Calculated properties

Within MACE-MPA-0+D3(BJ) (machine-learned potential), Mg2CdZnO4 in P3m1 is found to have a ΔEf of -2.08 eV/atom. Within r²SCAN, ordered W0.25Mo0.75N in P-3m1 (remark: doubtful: it includes the strain energy of another functional's geometry) is found to have a ΔEf of -0.44 eV/atom. Mg3PAs in Cmme was studied in r²SCAN (remark: doubtful: it includes the strain energy of another functional's geometry), where its ΔEf equals -0.62 eV/atom. Within WC, HfZrO4 in P21 (remark: doubtful: it includes the strain energy of another functional's geometry) is found to have a ΔEf of -3.67 eV/atom. A sheet of 4Hb-TaSe2 in P63/mmc (1 layer) was studied in LDA (remark: doubtful: it includes the strain energy of another functional's geometry), where its ΔEf equals -0.75 eV/atom. Within SCAN, ThFeB4 in Cmmm (remark: doubtful: it includes the strain energy of another functional's geometry) is found to have a ΔEf of -0.50 eV/atom. Cs2Pb2Cl3Br3 in Amm2 was studied in SCAN (remark: doubtful: it includes the strain energy of another functional's geometry), where its ΔEf equals -1.66 eV/atom. Within GGA-PBE, pyrite-type PdSe2 is found to have a ΔEf of -0.26 eV/atom. Mg3Zn2Cd3S8 in Pm was studied in PET-OMAD-S+D3(BJ) (machine-learned potential), where its ΔEf equals -1.02 eV/atom. Within SevenNet-l3i5 (machine-learned potential), TiGeSi2N4O2 in P1 is found to have a ΔEf of -1.42 eV/atom. AlInBPAs2 in C2221 was studied in MACE-MPA-0+D3(BJ) (machine-learned potential), where its ΔEf equals -0.03 eV/atom. Within vdW-DF, AlGaPAs in Pmc21 is found to have a ΔEf of -0.54 eV/atom.